Calculated properties

At the DFT (r2SCAN) level, the Ti6Mn5Pt(011) surface in Immm (outermost layer Pt, subsurface Ti) shows a WF of 4.01 eV.
At the DFT (r2SCAN) level, the (001) surface of SmRu2Ge2 in I4/mmm (ending in Ge over 2 Ru) shows a WF of 4.97 eV.
At the DFT (r2SCAN) level, the BaNi2Si(001) surface in Pmmn (outermost layer Ba, subsurface Ni2Si) shows a WF of 1.57 eV.
At the DFT (r2SCAN) level, the (10-12) surface of SrPtAs in P63/mmc (ending in PtAs over 2 Sr) shows a WF of 3.74 eV.
At the DFT (r2SCAN) level, the BaMg2Si2(001) surface in I4/mmm (outermost layer half a layer of Ba, subsurface Si) shows a WF of 2.45 eV.
According to DFT (r2SCAN), the TiTaMoGa(101) surface in P4mm (outermost layer Mo, subsurface Ta) has a WF of 3.98 eV.
At the DFT (r2SCAN) level, the (001) surface of Cu3AlSe4 in I-42m (ending in half a plane of Cu over 2 Se) shows a WF of 5.93 eV.
According to DFT (r2SCAN), the MnNi2Al3(001) surface in P4/mmm (outermost layer Ni, subsurface Al and Ni) has a WF of 4.63 eV.
According to DFT (r2SCAN), the (100) surface of Heusler Co2MnSb in Fm-3m (ending in MnSb over 2 Co) has a WF of 3.99 eV.
According to DFT (r2SCAN), the Y2Ir5B4(010) surface in Fmmm (outermost layer half a layer of Y2Ir, subsurface 2 B) has a WF of 3.58 eV.
According to r2SCAN+rVV10, the Yb4As3(100) surface in I-43d (outermost layer half a layer of As, subsurface 2 Yb) has a WF of 3.58 eV.
According to DFT (r2SCAN), the ordered Sr0.0625Ca0.9375(114) surface in P4/mmm (outermost layer SrCa15, subsurface SrCa15) has a WF of 3.03 eV.
According to DFT (r2SCAN), the (001) surface of Y2FeCoSi2 in P-4m2 (ending in Y over Si) has a WF of 2.51 eV.
According to DFT (r2SCAN), the P-Ti3AlC(111) surface (outermost layer Ti3Al, subsurface C) has a WF of 4.40 eV.
According to DFT (r2SCAN), the (112) surface of MnAl3 in I4/mmm (ending in MnAl3 over MnAl3) has a WF of 4.25 eV.
According to DFT (r2SCAN), the ordered Ge0.3125Si0.6875(010) surface in P1 (outermost layer Ge, subsurface Si and Si) has a WF of 4.84 eV.